We ran UppASD on a fit to orders in HSE06 on ferropseudobrookite (FeTi2O5) and found that its AFM transition temperature T_N (as used in spin dynamics) is 26 K.